Au3Pd (space group I4/mmm); PET-OMAD-S (machine-learned potential); cell volume per atom: 16.3 Å^3/atom